Simulation summary

With r2SCAN+U, we obtain for orthorhombic O₂₄OsTi₁₁ [C222, no. 21] a largest atomic magnetic moment of 0.99 μB, a magnetization of 0.00 T and an E(lowest non-FM order) − E(FM) of -1 meV per magnetic atom.

With HSE, we obtain for rhombohedral Mg₁₇O₃₂V₆ [R3̄m, no. 166] a ΔHf of -2.67 eV atom⁻¹.

With r²SCAN, we obtain for monoclinic NiO₇Y₄ [C2/m, no. 12] a mass density of 5.72 g/cm3, an E_compound − E_competing phases of 90 meV/atom and an atomisation energy per atom of 6.74 eV atom⁻¹.

Calculations on the (213̄0) surface of hexagonal AlPt₂Zr [P6₃/mmc, no. 194] with r²SCAN yield a surface energy σ of 2.10 J m⁻².

Calculations on a dilute solid solution of copper in Gd2Co7-type Co₇La₂ with r²SCAN yield a solution energy of Cu of -0.32 eV, a copper solution energy E_sol at saturation of -0.10 eV, a Cu impurity relaxation volume Ω_rel of 1.7 Å³ and a heat of solution at saturation minus that from the element of 0.22 eV.

With HSE, we obtain for monoclinic BeCu₂S₂Se₂Si [Pc, no. 7] a computed VBM–CBM gap of 2.97 eV.

With HSE, we obtain for cubic AsB₃O₆ [P2₁3, no. 198] a computed VBM–CBM gap of 6.84 eV.

Calculations on the (102) surface of tetragonal AlCuPt₂ [P4/mmm, no. 123] with r²SCAN yield a surface energy σ of 1.61 J m⁻².